formula  space group  system  method  result
YMn6Sn2Ge4  P-6m2  -  DFT (PBEsol)  density of states within about 0.4 eV of the Fermi energy 0.572 states/eV per atom; near-E$_{F}$ spin polarization 3.47 %; maximum spin magnetic moment on a single atom 2.112 Bohr magnetons
AuInO$_{2}$  No. 166  N incorporated on the O sublattice, 7.14% N substitution  DFT-LDA  density of states within about 0.4 eV of the Fermi energy 0.282 states/eV per atom
Mg$_{6}$CrZnO$_{8}$  No. 123  P incorporated on the O sublattice (next to 4 Mg and 2 Zn), 1 out of 16  DFT (PBEsol)  density of states within about 0.4 eV of the Fermi energy 0.041 states/eV per atom; near-E$_{F}$ spin polarization 94.32 %; net spin magnetisation per cell 7 Bohr magnetons; maximum spin magnetic moment on a single atom 2.702 Bohr magnetons
ThSb$_{2}$ (thorium diantimonide)  No. 67  neutral B interstitial, biaxial ε$_{∥}$ = +1.5% on (110), 24 atoms/cell  DFT (PBEsol)  density of states within about 0.4 eV of the Fermi energy 0.374 states/eV per atom
TiW$_{2}$  No. 65  -  DFT (PBE)  density of states within about 0.4 eV of the Fermi energy 0.938 states/eV per atom
Cu6AlSn  Pmm2  -  DFT (PBE)  density of states within about 0.4 eV of the Fermi energy 0.292 states/eV per atom; highest Γ-point phonon frequency of the simulation cell 277.5 cm⁻¹
ZrTa$_{2}$C$_{3}$  No. 47  -  DFT (PBE)  density of states within about 0.4 eV of the Fermi energy 0.296 states/eV per atom
Pb2Ge2Se3Te3  Cm  -  DFT-LDA  density of states within about 0.4 eV of the Fermi energy 0.521 states/eV per atom
CrCS  No. 31  neutral C-site vacancy, 24-atom supercell  DFT (PBEsol)  density of states within about 0.4 eV of the Fermi energy 0.660 states/eV per atom
Ta$_{3}$TiC$_{4}$  No. 65  neutral Ti-site vacancy, 32-atom supercell  r2SCAN meta-GGA  density of states within about 0.4 eV of the Fermi energy 0.243 states/eV per atom
HfTiN$_{2}$  No. 123  neutral Ti-site vacancy, 32-atom supercell  revTPSS  density of states within about 0.4 eV of the Fermi energy 0.381 states/eV per atom
IrO2  P42/mnm  neutral O vacancy, 24-atom cell  r2SCAN meta-GGA  density of states within about 0.4 eV of the Fermi energy 0.476 states/eV per atom